* C$_{9}$H$_{6}$N$_{2}$O$_{3}$ (space group P2$_{1}$/c): r2SCAN+rVV10 energy separation between the two highest valence bands 0.00 eV
* Cu₂BiYO₂Se₂ (space group P4mm, #99): r2SCAN energy separation between the two highest valence bands 0.00 eV
* C$_{8}$H$_{14}$O$_{6}$ (space group P2$_{1}$): r2SCAN+rVV10 energy separation between the two highest valence bands 0.03 eV
* LiScIn$_{2}$Cl$_{6}$ (space group Fm$\bar{3}$m): r2SCAN+rVV10 energy separation between the two highest valence bands 0.22 eV
* LiIn2S3Br (space group R-3m): r2SCAN energy separation between the two highest valence bands 0.00 eV
* Ga$_{27}$As$_{26}$N (space group F$\bar{4}$3m): r2SCAN energy separation between the two highest valence bands 0.00 eV
* Au₃K₂RbP₂ (space group R-3m, #166): r2SCAN+rVV10 energy separation between the two highest valence bands 0.00 eV
* K$_{2}$PdBr$_{2}$Cl$_{2}$ (space group Cmmm): r2SCAN+rVV10 energy separation between the two highest valence bands 0.25 eV
* BaAgInTe$_{3}$ (space group P2$_{1}$/m): r2SCAN+rVV10 energy separation between the two highest valence bands 0.22 eV
* Tl$_{2}$CdSiSe$_{4}$ (space group I$\bar{4}$2m): r2SCAN+rVV10 energy separation between the two highest valence bands 0.58 eV
* NaSr2YSe4 (space group P2/m): r2SCAN+rVV10 energy separation between the two highest valence bands 0.01 eV
* KRuInH$_{6}$ (space group P312): r2SCAN energy separation between the two highest valence bands 0.12 eV
* C$_{15}$H$_{13}$ClO$_{4}$ (space group P$\bar{1}$): r2SCAN+rVV10 energy separation between the two highest valence bands 0.00 eV
* Pb$_{4}$SeBr$_{6}$ (space group Imm2): r2SCAN+rVV10 energy separation between the two highest valence bands 0.00 eV
* SeOCl$_{2}$ (space group P2$_{1}$/c): r2SCAN+rVV10 energy separation between the two highest valence bands 0.00 eV
* C$_{6}$H$_{10}$FNO$_{4}$ (space group P$\bar{1}$): r2SCAN+rVV10 energy separation between the two highest valence bands 0.01 eV